Computed values

* SnSr$_2$GeO$_6$ in C2/m, No. 12: DFT-r2SCAN density 6.314 g/cm³, mean distance to the nearest neighbour 2.047 Å, lattice constant a 9.617 Å, lattice constant b 5.554 Å, lattice constant c 5.592 Å, β of the conventional cell 125.5 °
* TaBiSr$_2$O$_6$ in Fm$\bar{3}$m, No. 225: MACE-MPA-0 (machine-learned potential) (remark: without LO-TO splitting) highest zone-center phonon frequency 791 cm-1
* InPdSr in Pnma, No. 62: SevenNet-l3i5 (machine-learned potential) shear modulus (Hill average) 12.46 GPa, Young's modulus (Hill average) 34.50 GPa, Poisson's ratio (Hill average) 0.384, longitudinal speed of sound in a polycrystal 3.157 km/s, transverse speed of sound in a polycrystal 1.368 km/s, elastic Debye temperature 156.0 K
* FeCo2InN in P4/mmm: rMGGAC net magnetic moment 0.80 μB/atom
* Ba3TaTi2O9 in P-3m1: MACE-MPA-0 (machine-learned potential) lowest optical phonon at the zone centre (negative if imaginary) 94.72 cm⁻¹
* InSb in Cmcm, -0.5% biaxial strain in the (010) plane: PET-MAD-S 1.6 (machine-learned potential) energy relative to the unstrained cell 0.218 meV/atom, mean in-plane stress, positive in tension -0.307 GPa
* AlNbF$_3$ in Pm$\bar{3}$m, No. 221: PET-MAD-S 1.6 (machine-learned potential) formation energy -1.68 eV/atom
* Al$_2$CoSO$_8$ in Cmmm, No. 65, +1.6% biaxial strain in the (001) plane: DFT-PBEsol net magnetic moment 0.08 μB/atom
* Mo$_5$TaTi$_2$ in P4/mmm, No. 123: OFR2 (remark: doubtful: it includes the strain energy of another functional's geometry) formation energy -0.10 eV/atom
* Cu6Sn in R-3m, +1.5% biaxial strain in the (10-10) plane: DFT-HSE06 theoretical band gap 0.00 eV
* Cd7SSe5Te in R3m: DFT-r2SCAN formation energy -0.61 eV/atom
* GaAlAu$_2$Se$_4$ in I222, No. 23: r2SCAN+D3(BJ) mean electron effective mass 0.29 m_e